r2SCAN ΔSCF on r2SCAN+rVV10 geometries run on am-SiO2 with a surface OH concentration of 4.1 per nm², surface O atom (bonded to H and Si, and to Hf of the adsorbate; donating an H bond to O; 1.2 Å below the adsorbate-free surface's top heavy atom; one of 2 alike) beside intact adsorbed HfBr4, at a coverage of 0.69/nm² (remark: its lab check passed, but had no case like this; one small patch, and a learned potential made the glass; the surface is metastable, as it has a lower form) finished: core-level O 1s binding energy (from the vacuum level of the adsorbate-free surface, calibrated to one measured line) = 539.11 eV, core-level O 1s binding-energy shift (relative to the substrate's own line) = 0.90 eV, initial-state part of the O 1s shift (relative to the substrate's own line) = 0.98 eV, final-state (screening) part of the O 1s shift (relative to the substrate's own line) = -0.08 eV